Computed values

r²SCAN gives an In atom (bonded to 5 O; 3.91 Å from the defect) at an O vacancy holding one H (charge -1; as H on metal; the missing O was bonded to 1 In and 2 Ga; nearest metals Ga at 1.8 Å, In at 2.4 Å, Ga at 2.8 Å, In at 3.4 Å and Ga at 3.5 Å) in amorphous In-Ga-Zn-O (In:Ga:Zn = 3:2:1) (remark: such values missed their lab check, which had only other elements; a learned potential made the glass; it may ionize in a larger cell; metals trap two of the electrons, and in HSE06 such forms are almost never as stable as charge +1) a ¹¹⁵In NMR quadrupolar coupling parameter C_Q of 240 MHz and a quadrupolar asymmetry parameter ηQ of 0.26.

r²SCAN+rVV10 predicts that the reaction Co* + CH3CN(g) → Co(CH3CN)* at the added Co atom (originally bonded to 4 Cl) on CoCl2(10-14) with an extra CoCl2 formula unit (in-plane supercell area: 1.49 nm2) (remark: not checked against measurements) has a ΔE of ligand uptake of -1.68 eV.

PBEsol on rescaled r²SCAN geometries predicts that the O_i defect in trigonal NNb2 [P-31m] (H2O/H2 atmosphere at 1 bar per gas, in the absence of compound formation) (remark: not checked against measurements; beyond the dilute limit, so only a formal value) has a log10 of the oxygen solubility (atoms per host atom) at 100 °C of -0.7, a log10 of the oxygen solubility (atoms per host atom) at 400 °C of -1.6 and a log10 of the oxygen solubility (atoms per host atom) at 800 °C of -1.8.

PBEsol gives the band of the rock of CH3 bonded to C (mixed with the C-C stretch of CH2 bonded to C and Si; wag of CH2 bonded to C and Si; one mode per cell) at the reacting site after the step O-H* + Si(nPr)Cl3 → O-Si(nPr)Cl2* + HCl on α-cristobalite SiO2(101) with a single-silanol density of 4.9 nm⁻² (slab model with a cell area of 1.6 nm²) (remark: such values missed their lab check in r2SCAN+rVV10; the product may have lower forms) a harmonic wavenumber of 1056 cm-1.